Simulation summary

With r2SCAN+U, we obtain for spinel zinc manganite a density of 5.24 g/cm³. As measured, ZnMn2O4 (I41/amd) has a density of 5.18 g/cm³ (hetaerolite). Calculations on Sn$_2$RhLa (Cmcm, #63) with DFT-r2SCAN yield a density of 8.17 g/cm³, an energy above competing phases of -19 meV/atom, a cohesive energy of 4.82 eV/atom and a states at Fermi level of 0.45 per eV per atom. With r2SCAN+U, we obtain for VFe$_2$O$_5$ (C2/c, #15) a density of 4.10 g/cm³ and an energy above competing phases of 49 meV/atom. Calculations on AuPtCa$_4$N$_2$ (Amm2, #38) with DFT-r2SCAN yield a density of 6.26 g/cm³, an energy above competing phases of 109 meV/atom, a cohesive energy of 4.22 eV/atom and a states at Fermi level of 0.30 per eV per atom. With r2SCAN+D4, we obtain for C$_4$O$_2$N$_3$Cl$_3$ (Imm2, #44) a density of 1.79 g/cm³ and an energy above competing phases of 103 meV/atom. With r2SCAN+rVV10, we obtain for Ba2IrO5 (P4/mmm) a density of 6.80 g/cm³, an energy above competing phases of 93 meV/atom and a cohesive energy of 5.32 eV/atom. With DFT-r2SCAN, we obtain for LuCo3Ni2 (P6/mmm) a density of 9.79 g/cm³, an energy above competing phases of 65 meV/atom, a cohesive energy of 4.80 eV/atom and a states at Fermi level of 0.92 per eV per atom. With DFT-PBEsol, we obtain for Rh$_3$LaSi$_2$ (P6/mmm, #191) a density of 8.56 g/cm³ and a states at Fermi level of 0.25 per eV per atom. With DFT-r2SCAN, we obtain for CuOsZr$_2$ (Fm$\bar{3}$m, #225) a density of 10.36 g/cm³, an energy above competing phases of 11 meV/atom, a cohesive energy of 6.23 eV/atom and a states at Fermi level of 0.58 per eV per atom. With r2SCAN+rVV10, we obtain for Au$_2$HgS$_2$ (Ibam, #72) a density of 9.13 g/cm³ and a cohesive energy of 3.03 eV/atom. With r2SCAN+rVV10, we obtain for MgAl$_2$O$_6$Te (R$\bar{3}$, #148) a density of 4.41 g/cm³, an energy above competing phases of 117 meV/atom and a cohesive energy of 5.44 eV/atom. With r2SCAN+rVV10, we obtain for Sr$_2$Na$_2$AsCl$_3$ (R$\bar{3}$m, #166) a density of 3.14 g/cm³, an energy above competing phases of 45 meV/atom and a cohesive energy of 3.68 eV/atom. Calculations on SnMn$_3$C (R$\bar{3}$m, #166) with DFT-PBE yield a density of 8.12 g/cm³, an energy above competing phases of 46 meV/atom, a cohesive energy of 4.56 eV/atom and a states at Fermi level of 0.70 per eV per atom. With DFT-r2SCAN, we obtain for Zr$_4$EuS$_5$ (P$\bar{6}$m2, #187) a density of 5.95 g/cm³, an energy above competing phases of 89 meV/atom, a cohesive energy of 5.86 eV/atom and a states at Fermi level of 0.17 per eV per atom. With r2SCAN+rVV10, we obtain for MnO$_2$ (manganese dioxide) (Pmmn, #59) a density of 4.76 g/cm³, an energy above competing phases of 189 meV/atom and a cohesive energy of 4.94 eV/atom. In the lab, MnO2 (pyrolusite, P42/mnm) shows a density of 5 g/cm³. In the lab, MnO2 (tetragonal, P42/mnm) shows a cohesive energy of 4.4716 eV per atom (0 K). Calculations on Mn$_4$Ni$_3$O$_8$ (R$\bar{3}$m, #166) with r2SCAN+U yield a density of 5.56 g/cm³ and an energy above competing phases of 46 meV/atom. With DFT-r2SCAN, we obtain for RhGe$_3$BP$_4$ (P1, #1) a density of 5.12 g/cm³, an energy above competing phases of 52 meV/atom and a cohesive energy of 4.44 eV/atom. Calculations on PaLiO$_3$ (R$\bar{3}$, #148) with DFT-r2SCAN yield a density of 6.80 g/cm³ and a cohesive energy of 6.50 eV/atom. Calculations on ordered Rb$_{0.5}$Na$_{0.5}$LuSe$_2$ (R$\bar{3}$m, #166) with r2SCAN+rVV10 yield a density of 6.08 g/cm³, an energy above competing phases of 2 meV/atom and a cohesive energy of 4.69 eV/atom. Calculations on Cd(OH)Cl (P63mc) with r2SCAN+D4 yield a density of 4.61 g/cm³ and an energy above competing phases of -32 meV/atom. With DFT-PBE, we obtain for Ta$_2$YB$_6$ (P6/mmm, #191) a density of 9.54 g/cm³, an energy above competing phases of -22 meV/atom, a cohesive energy of 7.16 eV/atom and a states at Fermi level of 0.21 per eV per atom. Calculations on SnZn$_3$BaN$_4$ (Cm, #8) with DFT-r2SCAN yield a density of 6.65 g/cm³ and a cohesive energy of 3.46 eV/atom. With DFT-r2SCAN, we obtain for KPd2As (R-3m) a density of 5.18 g/cm³, an energy above competing phases of 79 meV/atom, a cohesive energy of 3.35 eV/atom and a states at Fermi level of 0.92 per eV per atom. With DFT-r2SCAN, we obtain for Mg$_4$Cs$_2$SiSb$_2$ (I4/mmm, #139) a density of 3.77 g/cm³, an energy above competing phases of 28 meV/atom and a cohesive energy of 2.53 eV/atom.